formula & space group & system & functional & calculated band gap [eV] \\
\hline
monoclinic Ta5S8 & C2/m, monoclinic & at 3 GPa & LDA & 0.00 \\